Computed values

Mn1 O4 Ra2 (Fmm2, orthorhombic) / HSE06 hybrid DFT / magnetic moment per atom: 0.43 μB/atom
Ba2CuTeO6 (C2/m) / r²SCAN+rVV10 / magnetic moment per atom: 0.00 μB/atom
Ge2 Sc3 Y1 (P4/nmm, tetragonal) / r2SCAN meta-GGA / magnetic moment per atom: 0.25 μB/atom
CoGa3O6 (P-1) / r²SCAN+U / magnetic moment per atom: 0.00 μB/atom
NaFe2TiO6 (C2) / r2SCAN meta-GGA (remark: the magnetic order is undecided) / magnetic moment per atom: 0.70 μB/atom
Ge3O3(BO3)2 (P-6m2) / DFT (PBE) / magnetic moment per atom: 0.00 μB/atom
Al5 Ca1 Ni2 (Immm, orthorhombic) / r2SCAN meta-GGA / magnetic moment per atom: 0.00 μB/atom
Hf1 Ru1 Te1 (F$\bar{4}$3m, cubic) / r2SCAN meta-GGA / magnetic moment per atom: 0.00 μB/atom
β-ferric orthophosphate / r²SCAN+U / magnetic moment per atom: 0.00 μB/atom
MgCd(BF4)F3 (R-3) / r²SCAN+rVV10 / magnetic moment per atom: 0.00 μB/atom
Au4 Cu2 Ho1 (I4/mmm, tetragonal) / r2SCAN meta-GGA (remark: 4f moments left out) / magnetic moment per atom: 0.00 μB/atom
Au4 La1 Si2 (Cmmm, orthorhombic) / r2SCAN meta-GGA / magnetic moment per atom: 0.00 μB/atom